Within HSE06 (relaxed in HSE06), O-site vacancy in 1:2 Sn:Zn amorphous oxide (cation atomic ratio) (averaged over sites) (remark: a learned potential made the glass; probably too shallow; leaves out levels buried in the valence band, so may be too shallow; some of its traps are shallow in r2SCAN, and may ionise in a larger cell) is found to have a filled Kohn-Sham defect level relative to the conduction band minimum (charge 0) of -1.42 eV.

Within HSE06, an O vacancy in amorphous Al-Sn-Zn oxide (Al:Sn:Zn = 1:2:4) (mean over 3 sites with 1 Sn + 3 Zn around the O site) (remark: a learned potential made the glass; probably too shallow; leaves out levels buried in the valence band) is found to have a filled Kohn-Sham defect level relative to the conduction band minimum (charge 0) of -1.41 eV.

O vacancy in amorphous In–Ga–Zn–O with a cation ratio In:Ga:Zn of 4:1:1 (O site coordinated to 4 In, mean of 7 sites) was studied in HSE06 (remark: a learned potential made the glass; probably too shallow; leaves out levels buried in the valence band; some of its traps are shallow in r2SCAN, and may ionise in a larger cell), where its filled Kohn-Sham defect level relative to the conduction band minimum (charge 0) equals -0.91 eV.

Within HISS, an O vacancy holding one H in amorphous In-W oxide (In:W = 5:1) (mean over sites) (remark: a learned potential made the glass; not checked against measurements; leaves out levels buried in the valence band, so may be too shallow; some of its traps are shallow in r2SCAN, and may ionise in a larger cell) is found to have a filled Kohn-Sham defect level relative to the conduction band minimum (charge -1) of -1.65 eV.

Within DD-PBE0, an O vacancy holding one H in amorphous In-Sn oxide (In:Sn = 9:1) (averaged over sites) (remark: a learned potential made the glass; not checked against measurements; leaves out levels buried in the valence band, so may be too shallow; some of its traps are shallow in r2SCAN, and may ionise in a larger cell) is found to have a filled Kohn-Sham defect level relative to the conduction band minimum (charge -1) of -1.03 eV.